First-principles data

1. reaction Ru(cymene)(tmm)* → Ru(CH2C(CH)CH2)(cymene)* + H* on Ru(0001) precovered with 5.0 H per nm², 1.59 nm² cell, cymene: p-cymene, tmm: trimethylenemethane: rev-vdW-DF2 (remark: this method missed its lab check on clean surfaces' barriers; the search may have missed a lower arrangement of the layer) intrinsic activation energy of the surface step, from the adsorbed reactant 0.65 eV
2. *C$_{2}$H$_{5}$ → *C$_{2}$H$_{4}$ + *H over Mo(110): RPBE//rev-vdW-DF2 intrinsic activation energy of the surface step, from the adsorbed reactant 0.35 eV
3. *CH$_{2}$N → *CH$_{2}$ + *N over Rh(111): rev-vdW-DF2 (remark: this method missed its lab check) intrinsic activation energy of the surface step, from the adsorbed reactant 1.52 eV